DFT results

formula & case & method & remark & result \\
\hline
amorphous Si3N4 with 4.3 NH2 and 4.3 NH per nm² & reaction N-H* + Hf(NMe2)4 → N-Hf(NMe2)3* + HNMe2 (Hf(NMe2)4 = tetrakis(dimethylamido)hafnium) at a full inhibitor layer of butyltrihydroxysilane (bound by Si(nBu)(OH)3 + NH2* → SiC4H11O3* + NH3; 3.4 per nm²), less one molecule per cell,, 1.16 nm² cell & rev-vdW-DF2//r2SCAN+rVV10 & not checked against measurements; its edge-sharing tetrahedra may be unusually reactive; one patch of a glass that a learned potential made; the reference layer relaxed to a lower form; the slab has a lower form & reaction energy before product desorption, relative to the separated reactants 0.26 eV \\
the reaction Ir(MeCp)(cod)* + H* → Ir(cod)* + MeCpH* on Ir(111) & MeCpH: 1-methylcyclopentadiene, cod: 1,5-cyclooctadiene & RPBE//rev-vdW-DF2 & this method puts whole depositions too far uphill & ΔE_rxn (species adsorbed separately) -1.72 eV \\
a-HfO2 (6.7 OH/nm²) & reaction [C4H4N]* + HfCp(NMe2)3 → NMe2* + [C4H4N]Hf(C5H5)(NMe2)2 (HfCp(NMe2)3 = (cyclopentadienyl)tris(dimethylamido)hafnium) at a full inhibitor layer of pyrrole (bound by pyrrole + OH* → C4H4N* + H2O; 3.3 per nm²), 1.19 nm² cell & optB88-vdW//r2SCAN+rVV10 & not checked against measurements; one patch of a glass that a learned potential made & reaction energy before product desorption, relative to the separated reactants -1.28 eV; reaction energy including product desorption, relative to the separated reactants 0.10 eV \\
the reaction SiHCl2* → SiCl2* + H* on Cu(111) & - & RPBE//rev-vdW-DF2 & not checked against measurements & ΔE_rxn (species adsorbed separately) -0.05 eV \\
elementary step Al(CH3)3Cl* → Al(CH3)3* + Cl* at the Al/Co-terminated (110) surface of CoAl & - & rev-vdW-DF2 & this method puts whole depositions too far uphill & ΔE_rxn (species adsorbed separately) -0.69 eV \\
*MoOCl → *MoO + *Cl on Mo3Si(110) (Si-terminated) & - & optB88-vdW//rev-vdW-DF2 & this method puts whole depositions too far uphill & ΔE_rxn (species adsorbed separately) 0.62 eV \\
reaction Mo((CH3)3CN)2(N(CH3)2)2* → Mo(CH3C(CH2)(CH3)N)((CH3)3CN)(N(CH3)2)2* + H* on Si-terminated hexagonal MoSi2(10-11) & - & optB88-vdW//rev-vdW-DF2 & this method puts whole depositions too far uphill & ΔE_rxn (species adsorbed separately) -0.55 eV \\
the reaction cyclo[C(CH3)(O)CHCHCHCHCH]* → PhMe* + O* on Mo(110) & - & optB88-vdW//rev-vdW-DF2 & not checked against measurements & ΔE_rxn (species adsorbed separately) -1.82 eV \\
clean W(110) surface & reaction HfCp(NMe2)3 → C11H22HfN3* + H* (by C-H scission; HfCp(NMe2)3 = (cyclopentadienyl)tris(dimethylamido)hafnium) at a full inhibitor layer of isopropanol (bound by iPrOH → C3H7O* + ½ H2; 4.0 per nm²), less one molecule per cell,, 1.48 nm² cell & r2SCAN+rVV10 & not checked against measurements; a structure isn't fully relaxed & reaction energy before product desorption, relative to the separated reactants -0.38 eV \\
WBr4* → WBr3* + Br* on the Si-terminated tetragonal WSi2(112) surface & - & rev-vdW-DF2 & this method puts whole depositions too far uphill; the surface itself rearranges & ΔE_rxn (species adsorbed separately) -2.06 eV \\
the reaction CH3NC(CH2)NCH3* → CH3NCCH2* + CH3N* on Si-terminated IrSi(011) (axes b < a < c) & - & RPBE//rev-vdW-DF2 & not checked against measurements & ΔE_rxn (species adsorbed separately) 0.19 eV \\
the reaction Ru(cyclo[CCHCHCHCHCH])* → Ru* + cyclo[CCHCHCHCHCH]* on Al-terminated RuAl(100) & - & r2SCAN+rVV10//rev-vdW-DF2 & this method puts whole depositions too far uphill & ΔE_rxn (species adsorbed separately) 1.09 eV \\